Simulation summary

Calculations on NaPmCr<sub>2</sub>O<sub>8</sub> (I-4m2) with DFT (r2SCAN) yield a Pm 5d orbital occupancy per atom of 1.1, a VBM-referenced center of mass of the occupied Pm 5d partial DOS of -2.71 eV, a Cr 3d orbital occupancy per atom of 3.9, a VBM-referenced center of mass of the occupied Cr 3d partial DOS of -3.60 eV, an O 2p orbital occupancy per atom of 4.7 and a VBM-referenced center of mass of the occupied O 2p partial DOS of -1.97 eV.
With DFT (r2SCAN), we obtain for AgSb (C2/m) an Ag 4d orbital occupancy per atom of 9.8, a DOS-weighted average of E − E<sub>F</sub> over occupied Ag 4d states of -5.05 eV, a Sb 5s orbital occupancy per atom of 1.8, a DOS-weighted average of E − E<sub>F</sub> over occupied Sb 5s states of -9.45 eV, a Sb 5p orbital occupancy per atom of 3.5 and a DOS-weighted average of E − E<sub>F</sub> over occupied Sb 5p states of -3.32 eV.
Calculations on C<sub>14</sub>H<sub>15</sub>NO (P-1) with r²SCAN+rVV10 yield a N 2p orbital occupancy per atom of 3.6 and a VBM-referenced center of mass of the occupied N 2p partial DOS of -5.30 eV.
Calculations on CsTlTiI<sub>6</sub> (P312) with r²SCAN+rVV10 yield a Cs 5p orbital occupancy per atom of 6.0, a VBM-referenced center of mass of the occupied Cs 5p partial DOS of -7.68 eV, a Tl 6s orbital occupancy per atom of 1.9, a VBM-referenced center of mass of the occupied Tl 6s partial DOS of -3.90 eV, a Tl 6p orbital occupancy per atom of 1.0 and a Ti 3d orbital occupancy per atom of 2.6.
Calculations on RbSb(SO<sub>4</sub>)<sub>2</sub> (R32) with DFT (r2SCAN) yield a Rb 4p orbital occupancy per atom of 6.0, a VBM-referenced center of mass of the occupied Rb 4p partial DOS of -8.39 eV, a Sb 5s orbital occupancy per atom of 1.9, a VBM-referenced center of mass of the occupied Sb 5s partial DOS of -5.98 eV, a Sb 5p orbital occupancy per atom of 1.2 and a VBM-referenced center of mass of the occupied Sb 5p partial DOS of -5.93 eV.
Calculations on LaIr<sub>2</sub>Si (Cmcm) with DFT (r2SCAN) yield a Si 3p orbital occupancy per atom of 2.7 and a DOS-weighted average of E − E<sub>F</sub> over occupied Si 3p states of -4.18 eV.
Calculations on Sr<sub>5</sub>Si<sub>2</sub>As<sub>6</sub> (Pbam) with r²SCAN+rVV10 yield a Si 3p orbital occupancy per atom of 2.5, an As 4s orbital occupancy per atom of 1.7, a VBM-referenced center of mass of the occupied As 4s partial DOS of -10.24 eV, an As 4p orbital occupancy per atom of 4.4 and a VBM-referenced center of mass of the occupied As 4p partial DOS of -2.08 eV.
With r²SCAN+U, we obtain for Rb<sub>2</sub>PaNp<sub>3</sub>O<sub>12</sub> (P-1) a Rb 4p orbital occupancy per atom of 6.0, a VBM-referenced center of mass of the occupied Rb 4p partial DOS of -10.23 eV, a Pa 6d orbital occupancy per atom of 1.5, a VBM-referenced center of mass of the occupied Pa 6d partial DOS of -3.59 eV, a Pa 5f orbital occupancy per atom of 1.5 and a VBM-referenced center of mass of the occupied Pa 5f partial DOS of -2.27 eV.
With r²SCAN+rVV10, we obtain for CsK<sub>2</sub>LiBr<sub>4</sub> (Cmcm) a Cs 5p orbital occupancy per atom of 6.0, a VBM-referenced center of mass of the occupied Cs 5p partial DOS of -6.55 eV, a K 3p orbital occupancy per atom of 6.0, a VBM-referenced center of mass of the occupied K 3p partial DOS of -11.41 eV, a Br 4p orbital occupancy per atom of 5.8 and a VBM-referenced center of mass of the occupied Br 4p partial DOS of -0.71 eV.
With DFT (r2SCAN), we obtain for Cu<sub>4</sub>Au<sub>5</sub>Ga (P4/mmm) a Ga 4p orbital occupancy per atom of 2.4 and a DOS-weighted average of E − E<sub>F</sub> over occupied Ga 4p states of -4.67 eV.
With r²SCAN+U+rVV10, we obtain for LiNiCl<sub>4</sub> (P-1) a Ni 3d orbital occupancy per atom of 8.2, a VBM-referenced center of mass of the occupied Ni 3d partial DOS of -3.40 eV, a Cl 3p orbital occupancy per atom of 5.5 and a VBM-referenced center of mass of the occupied Cl 3p partial DOS of -1.86 eV.
Calculations on YScNi<sub>2</sub>Ga<sub>2</sub> (P-3m1) with DFT (r2SCAN) yield an Y 4d orbital occupancy per atom of 2.0, a DOS-weighted average of E − E<sub>F</sub> over occupied Y 4d states of -2.20 eV, a Sc 3d orbital occupancy per atom of 1.9, a DOS-weighted average of E − E<sub>F</sub> over occupied Sc 3d states of -2.11 eV, a Ni 3d orbital occupancy per atom of 8.8 and a DOS-weighted average of E − E<sub>F</sub> over occupied Ni 3d states of -1.80 eV.
Calculations on TiTaO<sub>4</sub> (I4<sub>1</sub>md) with r²SCAN+U yield a Ti 3d orbital occupancy per atom of 2.1, a VBM-referenced center of mass of the occupied Ti 3d partial DOS of -3.14 eV, a Ta 5d orbital occupancy per atom of 2.3, a VBM-referenced center of mass of the occupied Ta 5d partial DOS of -6.23 eV, an O 2p orbital occupancy per atom of 4.9 and a VBM-referenced center of mass of the occupied O 2p partial DOS of -4.84 eV.
With r²SCAN+rVV10, we obtain for Ba<sub>3</sub>SiN<sub>3</sub> (Cmce) a Ba 5p orbital occupancy per atom of 5.9, a DOS-weighted average of E − E<sub>F</sub> over occupied Ba 5p states of -13.63 eV, a Si 3p orbital occupancy per atom of 1.0, a DOS-weighted average of E − E<sub>F</sub> over occupied Si 3p states of -4.56 eV, a N 2p orbital occupancy per atom of 4.6 and a DOS-weighted average of E − E<sub>F</sub> over occupied N 2p states of -2.83 eV.
Calculations on KInSiF6 (P312) with DFT (r2SCAN) yield a K 3p orbital occupancy per atom of 6.0, a VBM-referenced center of mass of the occupied K 3p partial DOS of -11.16 eV, an In 5s orbital occupancy per atom of 1.9, a VBM-referenced center of mass of the occupied In 5s partial DOS of -0.66 eV, an In 5p orbital occupancy per atom of 0.3 and a VBM-referenced center of mass of the occupied In 5p partial DOS of -4.02 eV.
Calculations on ZrRhPdZn (I-4m2) with DFT (r2SCAN) yield a Zn 3d orbital occupancy per atom of 10 and a DOS-weighted average of E − E<sub>F</sub> over occupied Zn 3d states of -7.37 eV.
With DFT (r2SCAN), we obtain for Ni<sub>4</sub>Cu<sub>3</sub>Ga<sub>2</sub> (P-3m1) a Ga 4p orbital occupancy per atom of 2.7 and a DOS-weighted average of E − E<sub>F</sub> over occupied Ga 4p states of -4.24 eV.
With DFT (r2SCAN), we obtain for CoAl<sub>2</sub> (I4/mmm) a Co 3d orbital occupancy per atom of 8.0, a DOS-weighted average of E − E<sub>F</sub> over occupied Co 3d states of -2.99 eV, an Al 3p orbital occupancy per atom of 2.3 and a DOS-weighted average of E − E<sub>F</sub> over occupied Al 3p states of -5.10 eV.
With DFT (r2SCAN), we obtain for HfPt<sub>9</sub>Ga<sub>2</sub> (P4/mmm) a Ga 4p orbital occupancy per atom of 2.1 and a DOS-weighted average of E − E<sub>F</sub> over occupied Ga 4p states of -4.96 eV.
Calculations on WMoO<sub>6</sub> (P2<sub>1</sub>/c) with DFT (r2SCAN) yield a W 5d orbital occupancy per atom of 3.0, a VBM-referenced center of mass of the occupied W 5d partial DOS of -4.31 eV, a Mo 4d orbital occupancy per atom of 3.3, a VBM-referenced center of mass of the occupied Mo 4d partial DOS of -4.37 eV, an O 2p orbital occupancy per atom of 4.8 and a VBM-referenced center of mass of the occupied O 2p partial DOS of -2.55 eV.
Calculations on tetragonal RuNiSr2O6 (#128) with r²SCAN+U yield a Ni 3d orbital occupancy per atom of 8.1, a DOS-weighted average of E − E<sub>F</sub> over occupied Ni 3d states of -3.19 eV, a Ru 4d orbital occupancy per atom of 5.4, a DOS-weighted average of E − E<sub>F</sub> over occupied Ru 4d states of -4.94 eV, an O 2p orbital occupancy per atom of 5.0 and a DOS-weighted average of E − E<sub>F</sub> over occupied O 2p states of -2.86 eV.
Calculations on BaAg<sub>4</sub>Al (P-6m2) with DFT (r2SCAN) yield a Ba 5p orbital occupancy per atom of 6.0, a DOS-weighted average of E − E<sub>F</sub> over occupied Ba 5p states of -14.06 eV, an Ag 4d orbital occupancy per atom of 9.8, a DOS-weighted average of E − E<sub>F</sub> over occupied Ag 4d states of -5.05 eV, an Al 3p orbital occupancy per atom of 2.8 and a DOS-weighted average of E − E<sub>F</sub> over occupied Al 3p states of -2.53 eV.
With DFT (r2SCAN), we obtain for HfSiAs (P4/nmm) a Hf 5d orbital occupancy per atom of 3.2, a Si 3p orbital occupancy per atom of 2.8, an As 4s orbital occupancy per atom of 1.6, a DOS-weighted average of E − E<sub>F</sub> over occupied As 4s states of -10.74 eV, an As 4p orbital occupancy per atom of 3.5 and a DOS-weighted average of E − E<sub>F</sub> over occupied As 4p states of -2.77 eV.
With r²SCAN+U, we obtain for MnIrO<sub>4</sub> (Cmmm) a Mn 3d orbital occupancy per atom of 4.8, a DOS-weighted average of E − E<sub>F</sub> over occupied Mn 3d states of -4.61 eV, an Ir 5d orbital occupancy per atom of 6.5, a DOS-weighted average of E − E<sub>F</sub> over occupied Ir 5d states of -4.18 eV, an O 2p orbital occupancy per atom of 4.9 and a DOS-weighted average of E − E<sub>F</sub> over occupied O 2p states of -4.69 eV.